DFT results

| Formula | System | Method | Remark | Result |
|---|---|---|---|---|
| amorphous TaB₂ with one Ta atom replaced by V | averaged over the different sites | r2SCAN | not checked against measurements; a learned potential made the glass | substitution energy (against bulk V and bulk Ta) -0.01 eV |
| H in place of one Pt atom 4.0 Å below the Si-terminated PtSi(011) surface | axes b < a < c, H sits at the side of the vacancy, whose formation is included | RPBE on rescaled rev-vdW-DF2 geometries | the same calculation in rev-vdW-DF2 missed its lab check on pure metals | substitution energy (H taken from gaseous ½ H2, Pt returned to solid Pt) 2.31 eV |
| Pd in place of one Ni atom 0.7 Å below the Ni-terminated δ-Ni2Si(100) surface | axes b < a < c | r²SCAN+rVV10 on rescaled rev-vdW-DF2 geometries | the same calculation in rev-vdW-DF2 missed its lab check on pure metals; the clean slab may be magnetic | substitution energy (Pd taken from solid Pd, Ni returned to ferromagnetic solid Ni) -0.23 eV |
| Sc substituting for one Al atom at a depth of 4.0 Å in Al-terminated Al₃Ta(110) | - | RPBE on rescaled rev-vdW-DF2 geometries | the same calculation in rev-vdW-DF2 missed its lab check on pure metals | substitution energy (Sc taken from solid Sc, Al returned to solid Al) 0.71 eV |